DFT results

Q: What does revTPSS give for BaSr2Si3O9 (R3m) (remark: doubtful: it includes the strain energy of another functional's geometry)?
A: The energy of mixing ΔE_mix (reference states: BaSiO3 and SrSiO3, both in space group R-3m) is 10.97 meV atom⁻¹.